Simulation summary

Compound  Space group  System  Theory  Remark  Result
In-Zn-O in the amorphous phase (In:Zn at. ratio 1:1)  -  O atom (bonded to 3 In and 1 Zn; 2.82 Å from the defect) at an O vacancy holding one H (charge +1; as H on metal; the missing O was bonded to 3 In and 1 Zn; nearest metals Zn at 1.9 Å, In at 2.2 Å, In at 2.6 Å, In at 2.7 Å and Zn at 2.7 Å)  LAK on r2SCAN geometries  such values missed their lab check; a learned potential made the glass; the sign means little, as η is near 1  ¹⁷O C_Q -3.21 MHz
a-Al2O3 slab with 7.2 surface OH per nm²  -  reaction O-[C4H12NSi]* + WF6 → O-WF5* + [C4H12NSi]F at a full inhibitor layer of bis(dimethylamino)dimethylsilane (bound by SiMe2(NMe2)2 + H* → SiC4H12N* + C2H7N; 1.8 per nm²), slab cell with a surface area of 1.11 nm²  HSE06-D3(BJ)//r2SCAN+rVV10  not checked against measurements; an unconfirmed saddle; one patch of a glass that a learned potential made; the slab has a lower form  energy of the transition state with respect to the separated reactants 0.98 eV; activation energy Ea referenced to the adsorbed state 1.39 eV
gas-phase reaction cyclo[C(CH3)(SiCl3)CHCHCHCH] → cyclo[C(SiCl3)CHCHCHCH] + CH3  -  -  ωB97M(2)//PBE0-D3(BJ)  not checked against measurements  298 K enthalpy of reaction 308.0 kJ mol⁻¹
Si3H8* + Cl* → SiH3SiH2SiH2* + HCl* on the Si-terminated IrSi(011) surface (b < a < c)  -  -  rev-vdW-DF2  this method missed its lab check; only an estimate, as no saddle converged; further bonds break past the saddle  ΔE‡ from the separately adsorbed reactants 0.33 eV
hydroxylated monoclinic HfO2 (-111) facet with 2.3 terminal OH and 2.3 μ-OH groups per nm²  -  Cl atom (in Cl3MoO; bonded to Mo, and to Hf of the surface; Cl-Mo 2.56 Å, Cl-surface Hf 2.62 Å) of the adsorbed product of the step O-H* + MoOCl4 → O-MoOCl3* + HCl, coverage 0.76 × 10¹⁴ cm⁻²  HSE06 ΔSCF on r2SCAN+rVV10 geometries  not checked against measurements; the product may have lower forms  Cl 2p3/2 XPS chemical shift referenced to the Cl atom bonded to Mo in the free MoOCl4 molecule -2.27 eV
gas-phase reaction VCp2 + HF → VCpF + CpH  -  -  CCSD(T)//PBE0-D3(BJ)  not checked against measurements  molar enthalpy of reaction, Δ_rH_m, at 298 K 84.7 kJ mol⁻¹
elementary step Co(CH2CHCH2)(CO)3* + O* → Co(CH2CHCH)(CO)3* + OH* on Co(0001)  -  -  optB88-vdW//rev-vdW-DF2  this method puts whole depositions too far uphill  reaction energy for separately adsorbed reactants and products -0.09 eV
zinc-blende GaAs  F-43m  vacancy of As next to interstitial H, charge +1, spin 1/2, about Cs symmetry, nucleus: Ga with 4 As at 2.45 to 2.47 Å, 4.09 Å from the atom with the most spin, mean of 2 alike  hybrid DFT (HSE06)  this charge is never the stable one  spin density integrated over the atom's Voronoi cell 0.020 electrons; atomic s spin population ρs (PAW sphere) 0.006 electrons; p-orbital spin population in the atom's PAW sphere 0.009 electrons; Nd↑ − Nd↓ in the atom's PAW sphere 0.002 electrons
gas-phase reaction SnCl3(NEtMe) → SnHCl3 + MeN=CHMe  -  -  transition-state theory on CCSD(T)//PBE0-D3(BJ)  not checked against measurements  log10 k∞ (s⁻¹) at 200 °C -12.0; log10 k∞ (s⁻¹) at 300 °C -7.6; log10 k∞ (s⁻¹) at 400 °C -4.5
monoclinic P21/c Hf0.5Zr0.5O2 with 6.25% cation-site Y doping and 1.56% of O sites vacant for charge compensation  -  film constrained in plane to the (111) net of the polar phase, biaxially strained by +2%, own lowest-energy orientation, alloy modeled by one Hf15Zr15Y2O63 SQS  DFT (PBEsol)  not checked against measurements  energy above the polar Pca2_1 film -7.5 meV per formula unit
gaseous ClF5  -  name: chlorine pentafluoride  binary-encounter-Bethe (BEB) theory on Hartree-Fock orbitals with an ωB97M-V threshold  not checked against measurements  total electron-impact ionization cross section Q_ion(200 eV) 6.78 Å²; total electron-impact ionization cross section Q_ion(500 eV) 4.62 Å²; total electron-impact ionization cross section Q_ion(1000 eV) 2.98 Å²
polar orthorhombic (Pca21) ZrO2 with Y on 6.25% of the cation sites and compensating vacancies on 1.56% of the O sites  -  (001) film at -1% biaxial strain, one quasi-random Zr30Y2O63 cell, single domain, axis 1 the long one and 3 along the polarization as counted from fluorite  DFT (r2SCAN)  not checked against measurements  elastic stiffness coefficient c11 (Voigt notation) 377 GPa; elastic stiffness coefficient c22 (Voigt notation) 381 GPa; elastic stiffness coefficient c33 (Voigt notation) 388 GPa; elastic stiffness coefficient c23 (Voigt notation) 134 GPa; elastic stiffness coefficient c13 (Voigt notation) 119 GPa; elastic stiffness coefficient c12 (Voigt notation) 162 GPa
N on O's site in amorphous In-Ga-Zn oxide (In:Ga:Zn = 2:1:2)  -  at an O site originally bonded to Zn at 2.01 Å, In at 2.08 Å, In at 2.19 Å, In at 2.24 Å  hybrid DFT (HSE06)  a learned potential made the glass; not checked against measurements, and a related check on crystals missed; one site in one model  transition level ε(−/+) measured from the VBM 1.71 eV
anation of [In(H2O)6]³⁺ by CH2N5⁻ in aqueous medium to yield [In(CH3N5)(OH)(H2O)4]²⁺ and H2O  -  ligand, in any protonation state: 5-aminotetrazolate  ωB97M-V/C-PCM//B3LYP-D4 with no outer waters  the same calculation in ωB97M-V/SMD missed its lab check  log K for binding at 25 °C 21.5
α-quartz GeO2  -  Ta_Ge  hybrid DFT (HSE06)  this method missed its lab check  upper limit of the stable charge-state range 1 e; lowest thermodynamically stable charge state -1 e
the reaction SiF2I* → SiFI* + F* on Si-terminated NbSi2(10-12)  -  -  harmonic transition-state theory on optB88-vdW//rev-vdW-DF2  the same calculation in rev-vdW-DF2 missed its lab check on barriers  log₁₀ of the forward rate constant kf (s⁻¹) at 200 °C 6.4; log₁₀ of the forward rate constant kf (s⁻¹) at 300 °C 7.5; log₁₀ of the forward rate constant kf (s⁻¹) at 400 °C 8.2; 300 °C reverse rate constant per site at unit coverages, log10(k/s⁻¹) 10.8
N-substituted o-HfO2 (Pca2₁, polar) with N on 3.12% of anion sites and compensating vacancies on 1.56% of O sites  -  Hf32O61N2 cell at zero stress, coherent polarization reversal in which polar layers become spacers and vice versa  r2SCAN+rVV10  not checked against measurements  energy of the switched state relative to the initial state, with the dopant sites unchanged 31.6 meV per formula unit; spontaneous polarization Ps (half the switched charge along c) 51.9 μC/cm²
tetragonal (P42/nmc) HfO2 with Ti on 6.25% of the cation sites  -  clamped to the polar phase's (001) plane at -3% biaxial strain, in its own lowest orientation, one quasi-random Hf30Ti2O64 cell  r2SCAN+rVV10  the tetragonal cell is distorted, and is tetragonal only on average  average Bader charge of Ti 2.34 e; average Bader charge of Hf 2.73 e; average Bader charge of O -1.35 e
substrate-free Hf0.5Zr0.5O2 film with a thickness of 8 cation layers, cut parallel to the (011) plane of the polar Pca21 crystal  -  c as the polar axis, Hf layers alternating with Zr layers, 37 Å² surface cell with 4 H2O added to each side and 1 H⁺ removed from the positive side and placed on the negative side  r2SCAN+rVV10  not checked against measurements  average M–O_3c bond length on the positive polar face 2.10 Å; average Bader charge on O atoms bonded to 3 cations at the positively polarized surface -1.31 e; mean bond distance of OH with 1 neighboring cation at the surface with positive polarization charge 2.09 Å; mean net charge from Bader analysis of OH with 1 cation neighbour on the polarisation's positive face -0.67 e; ⟨d(M–OH)⟩ for μ_2-OH on the P+ face 2.15 Å; average Bader charge qB of OH bridging 2 cations on the positively polarised face -0.70 e
low-density a-InGaZnO4 (ρ = 5.24 g/cm³)  -  O atom (neighbours In at 2.11 Å (which has 4 O), In at 2.14 Å (4 O), In at 2.20 Å (5 O), In at 2.32 Å (6 O); 3.58 Å from the defect) at an O vacancy holding one H (charge 0; as H on metal; the missing O was bonded to 2 In and 1 Zn; nearest metals In at 1.8 Å, In at 1.9 Å, Zn at 2.2 Å, Zn at 2.5 Å and In at 3.5 Å)  LAK on r2SCAN geometries  not checked against measurements; a learned potential made the glass; this form is never the stable one in HSE06  ¹⁷O isotropic hyperfine coupling constant -38.9 MHz; smallest-magnitude ¹⁷O A-tensor principal component -31.0 MHz; intermediate-magnitude principal component of the oxygen-17 hyperfine interaction -31.1 MHz; largest-magnitude principal value of the ¹⁷O hyperfine tensor -54.6 MHz
F at an interstitial site in amorphous In-Ga-Zn oxide (In:Ga:Zn = 1:1:2 at. ratio)  -  fluoride site at q = -1, bond lengths F–Zn 2.05 and 2.36 Å, F–In 2.53 Å, EF at the CBM, relative to ½F2  HSE06 (relaxed in HSE06)  a learned potential made the glass; not checked against measurements; one site in one model  charged-state formation energy (q = -1) -3.07 eV
gas-phase reaction e + AlF2 → AlF + F⁺ + 2e  -  -  ωB97M-V//ωB97X-D3(BJ)  not checked against measurements  thermochemical threshold Eth(0 K) 21.73 eV
amorphous oxide with a metal composition of In:Ga:Zn = 1:3:2  -  Zn atom (neighbours O at 1.87, 1.96, 2.05 and 2.08 Å; nearest metal Ga at 2.79 Å; 2.65 Å from the defect) at interstitial H (charge +1; as a hydroxyl; nearest metals Ga at 2.5 Å, Zn at 2.6 Å, Zn at 2.6 Å, Zn at 2.7 Å and Zn at 2.7 Å)  HSE06 on r2SCAN geometries  such values missed their lab check; a learned potential made the glass  nuclear quadrupole coupling constant C_Q of ⁶⁷Zn -30.1 MHz; quadrupolar asymmetry parameter ηQ 0.20
reaction CO* → C* + O* on Si-terminated CoSi2(111) precovered with 16.1 Si per nm²  -  lateral cell area: 1.12 nm²  harmonic transition-state theory on r2SCAN+rVV10//rev-vdW-DF2  the same calculation in rev-vdW-DF2 missed its lab check on clean surfaces' barriers; the surface itself rearranges  300 °C reverse rate constant per site at unit coverages, log10(k/s⁻¹) -1.4